First-principles data

Task: estimate the r2SCAN with spin–orbit coupling result for p-type transport in lithium thioethoxide (P2$_1$/c, No. 14).
Answer: highest power factor over relaxation time (300 K) 16 ×10¹⁰ W/(m K² s), highest power factor over relaxation time (600 K) 15 ×10¹⁰ W/(m K² s) and highest power factor over relaxation time (900 K) 13 ×10¹⁰ W/(m K² s)